Calculated properties

With r2SCAN+D3(BJ)-ATM, we obtain for a neutral Al-on-Si antisite in AgAlSiTe4 [I-4] (35-atom cell, from the pure elements) a defect formation energy of -0.45 eV.
With HSE06, we obtain for the point defect Ca_{Pd}^{0} in CaPdGa2Ge [I4mm, tetragonal] (25-site supercell, all Δμ = 0 relative to the elemental phases) (remark: doubtful: it includes the strain energy of another functional's geometry) a defect formation energy of 3.28 eV.
Calculations on a neutral O vacancy (site 1 of 5) in LuScHfO5 [Cmc21] (32-atom cell, from the pure elements) with LDA (remark: doubtful: it includes the strain energy of another functional's geometry) yield a defect formation energy of 7.20 eV.
Calculations on the point defect V_{Se}^{0} (site 1 of 3) in Ag2SnSe3 [Fdd2, orthorhombic] (24-site supercell, all Δμ = 0 relative to the elemental phases) with PET-OMat-S (machine-learned potential) yield a defect formation energy of 1.32 eV.
With LDA, we obtain for the point defect V_{Ba}^{0} (site 1 of 2) in BaWN3 [P1, triclinic] (30-site supercell, all Δμ = 0 relative to the elemental phases) (remark: doubtful: it includes the strain energy of another functional's geometry) a defect formation energy of 6.34 eV.
Calculations on a neutral Tl vacancy in TlCuF3 [I4/mcm] (30-atom cell, from the pure elements) with HSE06 (remark: doubtful: it includes the strain energy of another functional's geometry) yield a defect formation energy of 2.37 eV.
Calculations on a neutral Ti vacancy in ZrTiPd [P4/mmm] (54-atom cell, from the pure elements) with LDA (remark: doubtful: it includes the strain energy of another functional's geometry) yield a defect formation energy of 3.07 eV.
Calculations on the point defect Au_{i}^{0} in Ni6AuAg3In2 [P3m1, trigonal] (36-site supercell, all Δμ = 0 relative to the elemental phases) with GGA-PBEsol yield a defect formation energy of -0.64 eV.
Calculations on the point defect Sn_{Cd}^{0} in CdSnBi2 [I-42d, tetragonal] (32-site supercell, all Δμ = 0 relative to the elemental phases) with r²SCAN (remark: doubtful) yield a defect formation energy of 0.60 eV.
With MACE-MPA-0 (machine-learned potential), we obtain for the point defect Sb_{P}^{0} (next to 6 Ti) in ZrTi3Sb2P2 [P3m1, trigonal] (32-site supercell, all Δμ = 0 relative to the elemental phases) a defect formation energy of 2.26 eV.
Calculations on the point defect Sn_{i}^{0} in Sn2S3Te [P3m1, trigonal] (24-site supercell, all Δμ = 0 relative to the elemental phases) with r2SCAN+D3(BJ) yield a defect formation energy of 0.24 eV.
With LDA, we obtain for the point defect V_{Ti}^{0} (site 2 of 2) in HfTi4C5 [C2/m, monoclinic] (30-site supercell, all Δμ = 0 relative to the elemental phases) (remark: doubtful: it includes the strain energy of another functional's geometry) a defect formation energy of 9.42 eV.
Calculations on the point defect V_{Si}^{0} in Y3Si [Pnma, orthorhombic] (supercell of 32 atoms, under yttrium-rich conditions) with HSE06 (remark: doubtful: it includes the strain energy of another functional's geometry) yield a defect formation energy of 0.68 eV.
Calculations on the point defect Nb_{Ti}^{0} (site 1 of 2) in Ti3Ta2NbRu6 [I4/mmm, tetragonal] (24-site supercell, all Δμ = 0 relative to the elemental phases) with HSE06 (remark: doubtful: it includes the strain energy of another functional's geometry) yield a defect formation energy of 1.56 eV.
With SevenNet-0+D3(BJ) (machine-learned potential), we obtain for the point defect V_{N}^{0} (site 2 of 8) in YInAl6N8 [Pm, monoclinic] (32-site supercell, all Δμ = 0 relative to the elemental phases) a defect formation energy of 5.57 eV.
Calculations on the point defect Cu_{Al}^{0} in CuZn2Al [I4/mmm, tetragonal] (36-site supercell, all Δμ = 0 relative to the elemental phases) with MACE-MPA-0 (machine-learned potential) yield a defect formation energy of -0.39 eV.